DFT results

## TaK2Cl6 [Fm-3m, #225]
LDA results
DOS within ~0.2 eV of E_F: 0.929 states/eV per atom

## C4H12F4O2Se2Sn2 [P-1], -1.2% uniaxial strain along [100]
HSE06+D3 results
remark: doubtful: the cell may not be fully relaxed
hole conductivity effective mass (directional harmonic mean): 2.343 m₀
strain energy per atom: 0.117 meV per atom
uniaxial stress (tension positive): -0.112 GPa

## PbTi4Sb [P-6m2, #187]
PBEsol+DMFT results
largest paramagnetic-state d-shell local moment at long times: 0.317 Bohr magnetons
highest instantaneous on-site magnetic moment of the d electrons: 1.715 Bohr magnetons
quasiparticle mass enhancement: 1.341

## GaCoAu4 [Cmmm, #65]
HSE12 results
net spin moment: 0.34 μB/atom

## NiMnSrAs2 [I-4m2, #119]
LDA results
net spin moment: 0.00 μB/atom

## SnGe5 [Cm, #8]
GFN1-xTB (tight binding) results
atomic volume: 25.4 Å³ per atom

## NaIr2LiO6 [R3, #146]
RPA@r2SCAN results
remark: doubtful: it includes the strain energy of another functional's geometry
E_form: -1.03 eV/atom

## CoMoTi [P3m1, #156], at the lattice parameters of WMoCo
r²SCAN results
DOS within ~0.2 eV of E_F: 1.065 states/eV per atom
Fermi-surface average of v_F: 2.852 10⁵ m/s
electron spin polarization in an energy window around E_F: -6.00 %
largest local spin magnetic moment μ_spin: 1.709 Bohr magnetons